Calculated properties

Within transition-state theory on r2SCAN+rVV10 (no better than guessing on published processes), the initial uptake of MoCl5 after the inhibitor 3-hexyne (100 Pa; a full layer wherever it stays) on TiN(100) (bare) versus OH-terminated a-SiO2 at 4.1 per nm² (precursor pressure at the surface 10 Pa) (remark: this method missed its lab check on sticking probabilities; first steps on ideal surfaces, not a film's selectivity; one patch of a glass that a learned potential made; the slab has a lower form; this approach missed its lab check on selectivity; uptake on SiO2 may be too low; uptake on TiN(100) is rough) is found to have a log10 of the uptake rate ratio, TiN(100) versus SiO2, 250 °C of 1.0 and a log10 of the uptake rate ratio, TiN(100) versus SiO2, 400 °C of 1.8.